Simulation summary

table salt (Fm-3m, No. 225), decohesion between adjacent (111) planes, cut between atomic planes 1.62 Å apart, with Na outermost on one side and Cl on the other | r2SCAN (remark: on a k-mesh that may miss the band edges) | computed E_g with the two halves rigidly pulled apart by 1.4 Å 2.23 eV | computed E_g with the two halves rigidly pulled apart by 1.47 Å 2.01 eV | computed E_g with the two halves rigidly pulled apart by 1.9 Å 0.77 eV | computed E_g with the two halves rigidly pulled apart by 2.6 Å 0.00 eV | computed E_g with the two halves rigidly pulled apart by 3.6 Å 0.00 eV
amorphous Si3N4 with 4.3 NH2 and 4.3 NH per 100 Å² of surface, tetrakis(dimethylamido)titanium adsorbed, 1.16 nm² cell, gas at 10 Pa | transition-state theory on ωB97M-V//r2SCAN+rVV10 (remark: not checked against measurements; one patch of a glass that a learned potential made; the slab has a lower form) | log10 θ_eq of the intact molecule at 250 °C, neglecting reactions -5.5